{"compound": "bixbyite In2O3", "space_group": "Ia-3", "system": "Fe on In's site, charge +1, spin 2, on the In site with 6 O at a mean 2.19 Å, about C2 symmetry, nucleus: In with 6 O at 2.17 to 2.21 Å, 3.36 Å from the atom with the most spin, mean of 2 alike", "method": "DD-PBE0 on HSE06 geometries", "¹¹⁵In nuclear quadrupole coupling constant [MHz]": 167, "spin density integrated over the atom's Voronoi cell [electrons]": 0.003}